First-principles data

Within VASP (PBE), the −1% strained C-terminated 3C-SiC(111) surface functionalized with ⅔ CN and ⅓ As (remark: counted from the hydrogen-terminated face) is found to have an induced surface stress of -6.73 N/m.
orthorhombic Be3BaO4H (Pmn21) was studied in r2SCAN, where its volume per atom equals 9.7 Å^3/atom.
CuSbI (R-3m) was studied in r²SCAN+rVV10, where its ΔHf equals -0.09 eV/atom.
Within r2SCAN, hexagonal GaZnLa (P-6m2) is found to have a ΔHf of -0.61 eV/atom.
Within optB86b-vdW, TlBiO2Cl2 (Pmma) is found to have a ρ of 8.04 g/cm^3 and an energy relative to the most stable decomposition products of 89 meV/atom.
The (010) surface plane of orthorhombic W7B2 (Cmmm) was studied in r2SCAN, where its N adsorption energy (r2SCAN) equals -1.51 eV, its O adsorption energy (r2SCAN) equals -0.68 eV and its nitrogen adsorption energy minus oxygen adsorption energy with the r2SCAN meta-GGA functional equals -0.83 eV.
Within HSE06, rutile vanadium(IV) oxide (P42/mnm) is found to have a computed direct band gap of 1.07 eV.
Experimentally, Sn2K2O3 (rhombohedral, R-3m) has a density of 3.98 g/cm³. cubic Sn2K2O3 was studied in r2SCAN, where its ρ equals 4.13 g/cm^3, its energy relative to the most stable decomposition products equals -54 meV/atom and its cohesive energy per atom equals 3.98 eV/atom.